Simulation summary

r²SCAN with semicore states gives an O atom (bonded to 1 In, 2 Ga and 1 Zn at 1.87 to 2.40 Å) in low-density non-crystalline InGaZnO₄ (mass density 5.53 g/cm³) (quenched, defect-free, sample ID 8) (remark: such values missed their lab check; a learned potential made the glass) a ¹⁷O C_Q of 3.43 MHz.

LAK on r²SCAN geometries predicts that an O atom (bonded to 2 In, 1 Ga and 1 Zn at 1.83 to 2.35 Å) in amorphous In-Ga-Zn-O (In:Ga:Zn = 1:1:4) (quenched, defect-free, sample ID 2) (remark: such values missed their lab check; a learned potential made the glass) has a ¹⁷O C_Q of -2.48 MHz.

r2SCAN predicts that an O atom (bonded to 2 Ga and 1 Zn; 2.84 Å from the defect) at an O vacancy holding one H (charge +1; as H on metal; the missing O was bonded to 3 Ga; nearest metals Ga at 1.7 Å, Ga at 2.0 Å, Ga at 2.2 Å, Ga at 3.5 Å and Ga at 3.5 Å) in amorphous In-Ga-Zn-O (In:Ga:Zn = 1:3:2) (remark: such values missed their lab check; a learned potential made the glass) has a ¹⁷O C_Q of 5.05 MHz and an asymmetry parameter η of the electric field gradient tensor of 0.55.

r2SCAN predicts that an O atom (bonded to 3 Ga; 3.49 Å from the defect) at an O vacancy (charge +2; the missing O was bonded to 3 Ga; nearest metals Ga at 2.2 Å, Ga at 2.4 Å, Ga at 2.7 Å, Ga at 3.4 Å and Ga at 3.5 Å) in amorphous Ga₂O₃ (a-Ga₂O₃) (remark: such values missed their lab check; a learned potential made the glass) has a ¹⁷O C_Q of 5.46 MHz and an asymmetry parameter η of the electric field gradient tensor of 0.55.

r²SCAN with semicore states predicts that an O atom (bonded to 4 In at 2.17 to 2.30 Å) in amorphous In-Ga-Zn-O (In:Ga:Zn = 10:1:1) (quenched, defect-free, sample ID 2) (remark: such values missed their lab check; a learned potential made the glass) has a ¹⁷O C_Q of 3.22 MHz.